DFT results

According to B3LYP+D3(BJ)-ATM, a neutral O interstitial in Ca2AuN [P21/m] (32-atom cell) (remark: doubtful: the step to a band edge, which was taken from another method's bands, may not hold here) has a calculated E_gap (HOMO-LUMO) of 0.000 eV.

At the GGA-PBEsol level, Sb2NbVO10 [Pm] shows a D_calc of 4.431 g/cm^3, an average nearest-neighbor distance ⟨dNN⟩ of 1.851 Å, a cell length a of 4.836 Å, a cell length b of 3.429 Å, a unit-cell edge length c of 12.37 Å and a cell angle beta (conventional cell) of 90.19 degrees.

According to r²SCAN, neutral V_Rh in C15 Laves phase BaRh2 (supercell of 24 atoms, under barium-rich conditions) (remark: doubtful) has an E_form of 0.31 eV.

At the SevenNet-l3i5 (machine-learned potential) level, Sb_C in wurtzite SiC (on 1 of 24 sublattice sites) shows a substitution energy E_sub of 4.98 eV.

According to GGA-PBEsol, rhombohedral Ni3Au2 [#166] has a mean atomic volume of 13.4 Å^3/atom.

At the MACE-MPA-0 (machine-learned potential) level, trigonal TiCoNiSi6 [#156] shows a bulk modulus of 135 GPa.

According to GGA-PBE, a (001)-oriented diamond-cubic Ge surface [#227] (8.6 Å thick hydrogen-passivated film) has an IP of 4.83 eV.

According to r2SCAN+D3(BJ), a two-dimensional crystal of 1T-TiSe2 [#164] (number of layers: 5) has an electron work function of 5.46 eV.

According to PET-MAD-S 1.6 (machine-learned potential), a (001)-oriented cubic SrPtSi surface [#198] (slab thickness = 12.9 Å) has a surface energy σ of 1.15 J m-2.

At the LDA level, neutral V_N (site 2 of 4) in monoclinic Sc6InN7 [#12] (supercell size: 28 atoms, reference: pure elements) (remark: doubtful: it includes the strain energy of another functional's geometry) shows an E_form of 3.12 eV.

According to GGA-PBE, Pt substituting for Li (2-fold site) in Li3N [P6/mmm] (under +1% of biaxial strain in the (0001) plane, 1 in 24) has a total magnetization of the cell of 1 μB and a largest local spin magnetic moment μ_spin of 0.401 μB.

Experimentally, CsPbBr3 (Pm-3m) has a = 5.874 Å (perovskite, high-temperature form). Experimentally, CsPbBr3 (orthorhombic, Pnma) has a density of 4.86 g/cm³. According to r²SCAN, cubic CsPbBr3 [#221] has a D_calc of 4.585 g/cm^3, an average nearest-neighbor distance ⟨dNN⟩ of 3.218 Å, a cell length a of 5.944 Å and a mean Br–neighbor distance (2 nearest neighbors) of 2.972 Å.

According to LDA, hexagonal Y4P2S3 [#187] has a cell length a of 8.051 Å and a unit-cell edge length c of 3.745 Å.

At the LDA level, a (010)-oriented monoclinic Ge2Sb2Te5 surface [#8] (slab thickness = 6.1 Å) shows an IP of 4.83 eV.

At the r²SCAN level, orthorhombic CaRuO3 [#62] shows a net magnetization of 0.40 μ_B/atom.

According to revPBE, monoclinic ScTaO4 [#7] (remark: doubtful: it includes the strain energy of another functional's geometry) has a formation energy of -2.98 eV per atom.

At the GGA-PBE level, Zn_Al in tetragonal SiAl2 [#139] (on 1 of 18 sublattice sites) shows a cell length a of 2.901 Å, a unit-cell edge length c of 11.29 Å, an average distance from the impurity site to the 12 nearest atoms of 2.842 Å and a ΔV_atom/V_atom of 1.337 %.

At the GGA-PBEsol level, a (110)-oriented tetragonal Y2ScInN4 surface [#99] (slab thickness = 9.5 Å) shows a conduction band minimum below the vacuum level of 2.45 eV.

According to GGA-PBE, the (100) surface of Ga2S2Te [I41md] (10.8 Å film) (remark: doubtful: the cell's symmetry or starting geometry may have kept it from a lower structure) has a surface energy σ of 0.62 J m-2.

According to r2SCAN+D3(BJ), tetragonal SrC2 has a calculated band gap of 1.95 eV.

At the r²SCAN level, monoclinic TiSn3S4Te4 [#12] shows a near-Fermi-level density of states (DOS, window half-width ≈ 0.4 eV) of 0.341 states/eV per atom.

At the GGA-PBEsol level, monoclinic HfGe2Si3N8 [#8] shows a mean atomic volume of 9.7 Å^3/atom.

According to GGA-PBE, a (11-20)-oriented trigonal TiCuAl surface [#156] (slab thickness = 5.6 Å) has an average nearest-neighbor distance ⟨dNN⟩ of 2.576 Å, a slab thickness d between the centres of the outermost atoms of 4.202 Å and a closest atom–atom distance of 2.525 Å.

According to GGA-PBE, a (110)-oriented orthorhombic IrNi2Au surface [#47] (slab thickness = 6.5 Å) has a surface energy σ of 1.56 J m-2.

At the LDA level, the (111) surface of cubic Ag2O [Pn-3m] (5.4 Å film) shows a surface energy σ of 0.75 J m-2.

At the EAM (force field) level, Pd2PtAu2Ag [Amm2] shows a Hill-averaged shear modulus GH of 40.52 GPa, a modulus of elasticity (Hill average) of 112.6 GPa, a maximum zone-centre phonon frequency ω_max of the modelled cell of 171.7 cm-1 and a mixing energy relative to Pt3Au2Ag and Pd3Au2Ag in the Amm2 structure of 18.32 meV/atom.

According to GGA-PBE, Sb_Pb in tetragonal PbSiC2 [#115] (on 1 of 8 sublattice sites) has a calculated widest DOS gap near the Fermi level EF of 1.057 eV and a calculated E_gap (HOMO-LUMO) of 0.000 eV.

According to GGA-PBE, a (110) film of MnZnS2 (about 7 Å thick ({100} on the underlying cubic axes), with Mg for the outermost Mn) has a near-Fermi-level density of states (DOS, window half-width ≈ 0.2 eV) of 0.081 states/eV per atom, a spin polarization near EF of 63.37 % and a largest local spin magnetic moment μ_spin of 4.544 μB.

Experimentally, TiO2 (anatase, I41/amd) has a mean surface energy of 0.7 J/m². At the r2SCAN+rVV10 level, a (110)-oriented anatase TiO2 surface [#141] (slab thickness = 6.6 Å) (remark: doubtful: it includes the strain energy of another functional's geometry) shows a surface energy σ of 1.74 J m-2.

According to HSE06@PBE, a (010)-oriented monoclinic Li4SiGeO6 surface [#8] (slab thickness = 14.2 Å) has a calculated band gap of 5.96 eV.

At the r²SCAN level, a (100)-oriented tetragonal Li3In surface [#139] (slab thickness = 8.4 Å) shows a near-Fermi-level density of states (DOS, window half-width ≈ 0.2 eV) of 0.396 states/eV per atom.

According to GGA-PBEsol, tetragonal Cs2AgBiI5Br [#107] has a mean atomic volume of 41.3 Å^3/atom.